When Cu_i diffusion in HfZrO4 (Pc) (an ordered alloy, path: the lowest for long-range travel along one line, charge +2) is calculated with DFT (r2SCAN) (remark: a rival form or path lies close; not checked against measurements), the pressure derivative of the migration barrier, dE_m/dP is 2.6 Å3.